{"compound": "Ta2C", "space_group": "P-3m1", "system": "Pd migration by the vacancy mechanism, on Ta's site, paired with a vacancy of Ta", "method": "DFT (r2SCAN)", "magnetic moment of Pd at the transition state [μB]": 0, "relaxation volume at the saddle point [Å3]": -4.5, "d_min(Pd-C) at the TS [Å]": 2.30, "d_min(Pd-Ta) at the TS [Å]": 2.73}